| crystal | space group | system | functional | remark | result |
|---|---|---|---|---|---|
| ZrO₂:La,H (antipolar Pbca, La = 3.12% of cations, H = 1.56% of anions) | - | stress-free, Zr₃₁LaO₆₃H SQS supercell, one configuration | r2SCAN | not checked against measurements | energy relative to the polar Pca21 phase -7.0 meV per formula unit |
| AlH(CH₃)₂* dissociation to Al(CH₃)₂* and H* on the Al/Ni-terminated NiAl(110) surface at a preadsorbed CH₂CHCH₂ coverage of 3.2 nm⁻² | - | 0.94 nm² surface supercell | r²SCAN+rVV10//rev-vdW-DF2 | this method puts whole depositions too far uphill; the layer rearranges into a lower form than its reference | reaction energy (each species adsorbed separately) -0.05 eV |
| bare Cu(111) slab | - | N atom (bonded to 2 C and Sn; one of 2 alike) of intact adsorbed Sn(NMe2)4, surface concentration Γ = 0.67 nm⁻² | RPBE ΔSCF on r²SCAN+rVV10 geometries | not checked against measurements; partly dissociated, with a bond stretched by over 18%; at best metastable, as a reacted form is lower | core-level N 1s binding-energy shift (relative to N bonded to 2 C and Sn in gaseous Sn(NMe2)4, after adding the adsorbate-free surface's work function) -1.46 eV |
| β-ZrF₄(100) with one ZrF₄ adunit | - | ligand transfer F* + SiCl4 → Cl* + SiFCl3, which hands Cl to the added Zr atom (originally bonded to 6 F; already with 1 Cl in place of as many F), surface unit cell of 1.54 nm² | transition-state theory on rev-vdW-DF2//r²SCAN+rVV10 | r2SCAN+rVV10 missed its lab check on barriers | log10 of the rate of crossing the barrier in s⁻¹ (from the gas at 1 Torr, per free site, 150 °C) -4.3; log10 of the rate of crossing the barrier in s⁻¹ (from the gas at 1 Torr, per free site, 250 °C) -3.5; log10 of the rate of crossing the barrier in s⁻¹ (from the gas at 1 Torr, per free site, 350 °C) -2.9; log10 of the rate constant of crossing the barrier in s⁻¹ (from the adsorbed state, 150 °C) 3.2; log10 of the rate constant of crossing the barrier in s⁻¹ (from the adsorbed state, 250 °C) 4.8; log10 of the rate constant of crossing the barrier in s⁻¹ (from the adsorbed state, 350 °C) 5.8 |
| hexagonal BN | - | nearest-neighbor V(N)–C(B) pair, at the measured lattice, charge 0, atom: B with 2 N at 1.46 to 1.53 Å and 1 B at 1.99 Å, 1.3 Å from the defect | r²SCAN ΔSCF | such values missed their lab check, which had only other elements | core-level B 1s binding-energy shift (relative to the perfect crystal) -0.39 eV; initial-state part of the B 1s shift (relative to the perfect crystal) 0.44 eV; final-state (screening) part of the B 1s shift (relative to the perfect crystal) -0.83 eV |
| gaseous AsF | - | name: arsenic monofluoride | binary-encounter-Bethe (BEB) theory on G0W0 levels//ωB97X-D3(BJ) | this method missed its lab check | peak total electron-impact ionization cross section 4.85 Å² |
| gaseous CFI | - | name: fluoroiodomethylene | binary-encounter-Bethe (BEB) theory on Hartree-Fock orbitals with an ωB97M-V threshold | this method missed its lab check | peak total electron-impact ionization cross section 7.52 Å² |
| (2×1)-reconstructed Ge(100) with one H on every dimer atom after H→Br exchange of 4.7 per nm² | - | reaction H(surface) + HBr(g) → Br(surface) + H2(g), surface unit cell of 1.28 nm² | (RPA+rSE)@PBEsol//r²SCAN+rVV10 | r2SCAN+rVV10 missed its lab check on metals | mean reaction energy (from zero up to this coverage) -0.90 eV |
| 4H-SiC | - | nearest-neighbor Nᵢ–Nᵢ pair, lowest-energy structure taken separately for each charge | HSE06 | not checked against measurements | relaxation volume (charge -2, Fermi level at the valence band top) 18.9 Å³; relaxation volume (charge -2, Fermi level at the conduction band bottom) 18.2 Å³; slope of the formation energy with tensile biaxial strain in the (001) plane (charge -2, Fermi level at the valence band top) -380 meV/%; slope of the formation energy with tensile strain under uniaxial stress along [100] (charge -2, Fermi level at the valence band top, minimum over orientations) -188 meV/%; slope of the formation energy with tensile strain under uniaxial stress along [100] (charge -2, Fermi level at the valence band top, maximum over orientations) -76 meV/% |
| hydroxylated monoclinic HfO2(-111), with 2.3 terminal OH and 2.3 bridging OH per nm² | - | Si atom (bonded to 2 H, and to O and Hf of the surface) of intact adsorbed SiH2, coverage 0.76 per nm² | r²SCAN ΔSCF on r²SCAN+rVV10 geometries | not checked against measurements | core-level Si 2p3/2 binding-energy shift (relative to Si bonded to 2 H in gaseous SiH2) -3.38 eV; initial-state part of the Si 2p3/2 shift (relative to Si bonded to 2 H in gaseous SiH2) -1.09 eV; final-state (screening) part of the Si 2p3/2 shift (relative to Si bonded to 2 H in gaseous SiH2) -2.29 eV |
| diamond cubic Si | Fd-3m | Au on Si's site next to Sn on Si's site, in its lowest form at each charge | r2SCAN | the spin is unsure | lowest principal value of the elastic dipole (positive if it expands the crystal) (charge -1, Fermi level at the valence band top) -2.9 eV; middle principal value of the elastic dipole (positive if it expands the crystal) (charge -1, Fermi level at the valence band top) 13.4 eV; highest principal value of the elastic dipole (positive if it expands the crystal) (charge -1, Fermi level at the valence band top) 14.1 eV |
| unsupported 10-cation-layer slab model of the (101̄0) surface of α-Ga₂O₃ (corundum, R3̄c) | - | top and bottom surfaces each with 7 H₂O added per 67 Å², Miller indices of the 5.0 × 5.0 × 13.4 Å cell | r²SCAN+rVV10 | not checked against measurements; some molecules are loosely bound and turn easily; sensitive to the arrangement of H | effective coordination number in cation layer 1 (counted from the face with the higher vacuum level) 5.7; effective coordination number in cation layer 2 (counted from the face with the higher vacuum level) 5.7; effective coordination number in cation layer 3 (counted from the face with the higher vacuum level) 5.7; effective coordination number in cation layer 4 (counted from the face with the higher vacuum level) 5.7; effective coordination number in cation layer 5 (counted from the face with the higher vacuum level) 5.7; effective coordination number in cation layer 6 (counted from the face with the higher vacuum level) 5.7 |
| a free-standing (-111) film of 8 cation layers cut from monoclinic (P21/c) Hf0.5Zr0.5O2 | - | Hf and Zr in alternate planes, with 4 × (O replaced by 2 F) on each face per 44 Å² cell | r²SCAN+rVV10 | not checked against measurements | change from the bulk in the spacing between cation layers 1 and 2 (counted from the surface, mean of both faces) 5.0 %; change from the bulk in the spacing between cation layers 2 and 3 (counted from the surface, mean of both faces) 0.1 %; change from the bulk in the spacing between cation layers 3 and 4 (counted from the surface, mean of both faces) 0.1 %; change from the bulk in the spacing between cation layers 4 and 5 (counted from the surface, mean of both faces) 0.0 % |
| α-cristobalite SiO₂(101) with a single-silanol density of 4.9 nm⁻² | - | reaction Si-O-H* + Zr(NMe2)4 → Si-O-Zr(NMe2)3* + HNMe2 (next cycle's ligand exchange; following O-H* + SiCl4 → O-SiCl3* + HCl and then O-SiCl3* + H2O → O-SiCl2(OH)* + HCl and then O-SiCl2(OH)* + H2O → O-SiCl(OH)2* + HCl and then O-SiCl(OH)2* + H2O → O-Si(OH)3* + HCl; the grafted Si is bonded to one O of the surface), 1.63 nm² surface cell | r²SCAN+rVV10 | - | highest occupied level of the slab (before the step, relative to vacuum) -7.95 eV; lowest unoccupied level of the slab (before the step, relative to vacuum) -1.39 eV; highest occupied level of the slab (after the step, with any gaseous product gone, relative to vacuum) -5.09 eV; lowest unoccupied level of the slab (after the step, with any gaseous product gone, relative to vacuum) -1.33 eV |
| one N2 molecule on free-standing graphene with a divacancy whose 4 rim atoms are replaced by N | - | - | RPBE-D3(0) on r²SCAN+rVV10 geometries | r2SCAN+rVV10 missed its lab check on the few such cases measured; the gas bonds to the opening on its way, and may stay there; the molecule splits and forms again on the way; partly strain, at r2SCAN+rVV10's lattice constant | energy relative to the free gas (at the transition state for passing through) 5.40 eV; barrier to pass through the sheet from its physisorption well 5.54 eV |
| diffusive transport of oxygen along the Σ3[11̄0](111) symmetric tilt GB in tungsten (bcc) | - | - | PBEsol | the same calculation in r2SCAN missed its lab check | energy of the substitutional O above the most stable state of O there 1.40 eV; energy of the interstitial O above the most stable state of O there 0.00 eV |
| 4-layer GaSe with AbbA CaaC AccA CaaC stacking | - | stacking sequence read from the bottom up, capital letters denote anions | rev-vdW-DF2 | not checked against measurements | lattice constant (fixed at the lone layer's) 3.783 Å; electrostatic potential step (vacuum above minus below) 24.6 mV; out-of-plane 2D polarization (positive upward) 0.218 pC/m |
| a-Ta₂O₅ with 4.7 surface OH sites per nm² | - | etch step *Ta + *OH + HI(g) → *Ta-I + H2O(g) (HI turning OH into H2O), r(Ta–O) 1.86, 1.90, 1.93, 1.97, 2.16 and 2.17 Å in the initial state, 1.27 nm² cell | HSE06-D3(BJ)//r²SCAN+rVV10 | not checked against measurements; a better way to the gas may need less; a higher saddle may lie on the way; one patch of a glass that a learned potential made; the saddle covers only a later part of the step; the surface is metastable, as it has a lower form | overall barrier (largest rise from any state to a later one, desorption included) 0.51 eV |
| tetragonal ordered Mg₀.₅Zn₀.₅Se | P4̄m2 | Fe(Zn) center, ordered phase of the alloy | r²SCAN+rVV10 with HSE06 band edges | this method missed its lab check on levels | zero phonon line (electron capture at charge +1) 1.89 eV; relaxation energy (electron capture at charge +1) 0.28 eV; mean phonon energy (electron capture at charge +1) 30 meV; lower bound on the Huang Rhys factor (electron capture at charge +1) 9.1; classical barrier to nonradiative capture (electron capture at charge +1) 2.36 eV; emission width at 300 K (electron capture at charge +1) 0.30 eV |
| the reaction N2H4* → NH2NH* + H* on Ru(0001) precovered with 2.0 tmm per nm² | - | 1.02 nm² cell, tmm: trimethylenemethane | optB88-vdW//rev-vdW-DF2 | not checked against measurements | reaction energy (each species adsorbed separately) -0.84 eV |
| amorphous indium gallium zinc oxide with an atomic ratio of In:Ga:Zn = 1:1:2 | - | Zn atom (bonded to 3 O; to 4 O without the defect; 2.68 Å from the defect) at an O vacancy (charge 0; the missing O was bonded to 1 In, 1 Ga and 2 Zn; nearest metals Ga at 1.6 Å, In at 1.6 Å, Zn at 2.7 Å, Zn at 2.9 Å and Ga at 3.1 Å) | r2SCAN | not checked against measurements; a learned potential made the glass; with the core hole its sign may differ | initial-state Zn 1s binding-energy shift (relative to its element's mean in the defect-free film) 0.60 eV; initial-state Zn 1s binding-energy shift (relative to the same atom without the defect) 0.62 eV |
| Ir(111)-(2×2) with 0.25 ML of O in fcc sites | - | Ta atom (bonded to 5 F, and to O of the surface) of intact adsorbed TaF5, surface concentration Γ = 0.98 nm⁻² | RPBE ΔSCF on r²SCAN+rVV10 geometries | not checked against measurements; a bond of the surface opens; less sure for a transition metal in a compound | core-level Ta 4f7/2 binding-energy shift (relative to Ta bonded to 5 F in gaseous TaF5, after adding the adsorbate-free surface's work function) -4.55 eV |
| GaAs | - | Au(Ga) center, charge +1, spin 3/2, about C3v symmetry, nucleus: As with 4 Ga at 2.45 to 2.46 Å, 6.17 Å from the atom with the most spin, mean of 3 alike | HSE06 | the ground state is unsure; the isotropic part lacks core polarization; in a test radical the isotropic part was over 25% off the all-electron value | principal ⁷⁵As hyperfine value (smallest in size) 3.90 MHz; principal ⁷⁵As hyperfine value (middle in size) 4.30 MHz; principal ⁷⁵As hyperfine value (largest in size) 18.8 MHz |
| Si0.5Ge0.5(100)-(2×1), with one Cl on each dimer atom | - | recoil ejection of SiCl from the surface, kick 25° from the outward normal at a random open azimuth to the group SiCl as a whole, which has 3 Si-Ge bonds to the surface and whose Si lies 2.03 Å below the highest atom, 1.22 nm² cell at 0 K | r2SCAN | Bader's method divides the host's own bonds unreliably | Bader charge of the kicked Si (before the kick) 1.02 e; mean Bader charge of the Ge bonded to it (before the kick) -0.06 e |